{"compound": "MoWAl2N4 (molybdenum tungsten aluminum nitride)", "space_group": "No. 156", "system": "periodic 1/1 multilayer", "method": "SevenNet-l3i5 (machine-learned potential)", "Voigt–Reuss–Hill shear modulus [GPa]": 57.01, "VRH-averaged elastic modulus E [GPa]": 156.6, "elastic stiffness constant C11 [GPa]": 266.7, "elastic stiffness constant C12 [GPa]": 132.7, "elastic stiffness constant C13 [GPa]": 181.6, "elastic stiffness constant C33 [GPa]": 406.3}
{"compound": "Y2MnNiO6 (yttrium manganese nickel oxide)", "space_group": "No. 164", "system": "periodic 2/2 multilayer", "method": "PET-OMat-S (machine-learned potential)", "Voigt–Reuss–Hill shear modulus [GPa]": 64.04, "VRH-averaged elastic modulus E [GPa]": 167.5, "ν_H": 0.307, "longitudinal acoustic velocity (polycrystalline average) [km s⁻¹]": 6.743, "polycrystalline shear wave velocity [km s⁻¹]": 3.555, "Debye temperature derived from elastic moduli [K]": 507.2}
{"compound": "Hf2SiGeO8", "space_group": "Cmmm", "system": "1 + 1 superlattice", "method": "SevenNet-l3i5 (machine-learned potential)", "Voigt–Reuss–Hill shear modulus [GPa]": 118.4, "VRH-averaged elastic modulus E [GPa]": 301.8, "ν_H": 0.275, "longitudinal acoustic velocity (polycrystalline average) [km s⁻¹]": 7.114, "polycrystalline shear wave velocity [km s⁻¹]": 3.964, "Debye temperature derived from elastic moduli [K]": 595.2}
{"compound": "Cd2SeSO8", "space_group": "No. 12", "system": "periodic 2/2 multilayer", "method": "MACE-MPA-0 (machine-learned potential)", "Voigt–Reuss–Hill shear modulus [GPa]": 22.61, "VRH-averaged elastic modulus E [GPa]": 59.07, "ν_H": 0.306, "longitudinal acoustic velocity (polycrystalline average) [km s⁻¹]": 4.292, "polycrystalline shear wave velocity [km s⁻¹]": 2.268, "Debye temperature derived from elastic moduli [K]": 308.8}
{"compound": "Pt2GeSi", "space_group": "Pmn21", "method": "MACE-MPA-0 (machine-learned potential)", "Voigt–Reuss–Hill shear modulus [GPa]": 53.76, "VRH-averaged elastic modulus E [GPa]": 145.9, "largest normal-mode wavenumber at the simulation cell's Brillouin-zone center [1/cm]": 355.0}
{"compound": "In3Ga3P2As2Sb2", "space_group": "Pmm2", "system": "1 + 1 superlattice", "method": "PET-MAD-S 1.6+D3(BJ) (machine-learned potential)", "Voigt–Reuss–Hill shear modulus [GPa]": 30.38, "VRH-averaged elastic modulus E [GPa]": 77.79, "ν_H": 0.280, "empirically predicted hardness H_V [GPa]": 4.588, "longitudinal acoustic velocity (polycrystalline average) [km s⁻¹]": 4.320, "polycrystalline shear wave velocity [km s⁻¹]": 2.387}
{"compound": "YGaSc4N6", "space_group": "P2/m", "system": "1 + 1 superlattice", "method": "MACE-MPA-0 (machine-learned potential)", "Voigt–Reuss–Hill shear modulus [GPa]": 112.4, "VRH-averaged elastic modulus E [GPa]": 277.5, "ν_H": 0.234, "longitudinal acoustic velocity (polycrystalline average) [km s⁻¹]": 8.097, "polycrystalline shear wave velocity [km s⁻¹]": 4.769, "Debye temperature derived from elastic moduli [K]": 690.5}
{"compound": "BiRuO3", "space_group": "R3c", "method": "MACE-MPA-0 (machine-learned potential)", "Voigt–Reuss–Hill shear modulus [GPa]": 36.33, "VRH-averaged elastic modulus E [GPa]": 99.25, "elastic stiffness constant C11 [GPa]": 211.5, "elastic stiffness constant C12 [GPa]": 155.2, "elastic stiffness constant C13 [GPa]": 92.68, "elastic stiffness constant C33 [GPa]": 116.0}
{"compound": "intermetallic FePdNiPt", "space_group": "No. 123", "system": "periodic 1/1 multilayer", "method": "EAM (force field)", "Voigt–Reuss–Hill shear modulus [GPa]": 56.24, "VRH-averaged elastic modulus E [GPa]": 152.8, "elastic stiffness constant C11 [GPa]": 237.3, "elastic stiffness constant C12 [GPa]": 167.1, "elastic stiffness constant C13 [GPa]": 158.3, "elastic stiffness constant C33 [GPa]": 193.4}
{"compound": "intermetallic CoRhNi2Cu2", "space_group": "No. 156", "system": "periodic 1/1 multilayer", "method": "PET-OMat-S (machine-learned potential)", "Voigt–Reuss–Hill shear modulus [GPa]": 79.30, "VRH-averaged elastic modulus E [GPa]": 207.6, "elastic stiffness constant C11 [GPa]": 319.2, "elastic stiffness constant C12 [GPa]": 130.3, "elastic stiffness constant C13 [GPa]": 103.9, "elastic stiffness constant C33 [GPa]": 315.9}
{"compound": "Zr2MoWN4 (zirconium molybdenum tungsten nitride)", "space_group": "No. 187", "system": "periodic 1/1 multilayer", "method": "PET-MAD-S 1.6 (machine-learned potential)", "Voigt–Reuss–Hill shear modulus [GPa]": 25.44, "VRH-averaged elastic modulus E [GPa]": 73.60, "elastic stiffness constant C11 [GPa]": 304.0, "elastic stiffness constant C12 [GPa]": 288.8, "elastic stiffness constant C13 [GPa]": 105.8, "elastic stiffness constant C33 [GPa]": 449.2}
{"compound": "Li2Ag4SnGe (lithium silver tin germanide)", "space_group": "No. 129", "system": "periodic 2/2 multilayer", "method": "PET-OMat-S (machine-learned potential)", "Voigt–Reuss–Hill shear modulus [GPa]": 17.03, "VRH-averaged elastic modulus E [GPa]": 46.81, "ν_H": 0.374, "longitudinal acoustic velocity (polycrystalline average) [km s⁻¹]": 3.369, "polycrystalline shear wave velocity [km s⁻¹]": 1.510, "Debye temperature derived from elastic moduli [K]": 194.6}